| Formula | Space group | System | Method | Work function φ [eV] |
|---|---|---|---|---|
| Zr3Co2PdAl3 | P-62m | (10-10) surface, 18.0 Å film | vdW-DF-cx | 3.35 |